Calculated properties

When Sn on Hf's site in monoclinic HfO2 (P21/c) (net spin 1 μB at charge -1 and 0 μB at charge -2) is calculated with HISS (remark: one charge is never the lowest (negative U)), the mass-weighted atomic displacement between the relaxed -1 and -2 charge states is 2.06 amu^½ Å and the maximum ionic displacement between the -1 and -2 charge states is 0.19 Å. We ran DD-r²SCAN on the point defect Pt$_\text{i}$ in beta-Si$_{3}$N$_{4}$ (P6$_{3}$/m, no. 176) (net spin 1 μB at charge +1 and 0 μB at charge 0) and found that its mass-weighted atomic displacement between the relaxed +1 and 0 charge states is 10.04 amu^½ Å and its maximum ionic displacement between the +1 and 0 charge states is 0.69 Å. When Ag on Si's site next to interstitial H in diamond cubic Si (Fd-3m) (net spin 2 μB at charge 0 and 1 μB at charge -1) is calculated with DD-r²SCAN (remark: the spin is unsure), the mass-weighted atomic displacement between the relaxed 0 and -1 charge states is 2.36 amu^½ Å and the maximum ionic displacement between the 0 and -1 charge states is 0.22 Å.